Calculated properties

Task: estimate the r2SCAN meta-GGA result for Na$_{2}$Y(CO$_{3}$)F$_{3}$ in Pbca.
Answer: m$_{e}$* along c 0.63 mₑ, b-axis electron effective mass 0.70 mₑ and electron mass parallel to the a-axis 1.0 mₑ

Task: estimate the r2SCAN meta-GGA result for Na$_{3}$WN$_{3}$ in Cc.
Answer: conduction-band effective mass 2° off the bc-plane normal 0.53 mₑ, b-axis electron effective mass 0.94 mₑ and electron mass 2° off the c-axis 1.5 mₑ

Task: estimate the r2SCAN meta-GGA result for InAl$_{2}$CrSe$_{6}$ in C2/c.
Answer: electron mass 5° off the ab-plane normal 4.6 mₑ, electron mass 5° off the a-axis 8.0 mₑ and b-axis electron effective mass 11 mₑ

Task: estimate the r²SCAN+U+rVV10 result for Ni2(TeO3)Cl2 in P21/m.
Answer: effective electron mass at 8° to the [101] direction 4.5 mₑ, effective electron mass at 19° to the [10$\bar{1}$] direction 6.7 mₑ and b-axis electron effective mass 8.0 mₑ

Task: estimate the r2SCAN meta-GGA result for KCa$_{2}$Ta$_{3}$O$_{10}$ in P4/mmm.
Answer: in-plane (ab) electron effective mass 0.30 mₑ

Task: estimate the r²SCAN+rVV10 result for La$_{2}$ZnSe$_{4}$ in P2$_{1}$/m.
Answer: conduction-band effective mass 3° off the bc-plane normal 0.35 mₑ, electron mass 3° off the c-axis 0.41 mₑ and b-axis electron effective mass 0.48 mₑ

Q: What does r2SCAN meta-GGA give for K$_{2}$RaIrO$_{4}$ in I$\bar{4}$m2?
A: The in-plane (ab) electron effective mass is 4.0 mₑ and the m$_{e}$* along c is 13 mₑ.

Task: estimate the r²SCAN+rVV10 result for C$_{14}$H$_{10}$O$_{6}$S in P2$_{1}$/m.
Answer: b-axis electron effective mass 0.52 mₑ, electron mass 6° off the a-axis 2.7 mₑ and electron mass 6° off the ab-plane normal 7.3 mₑ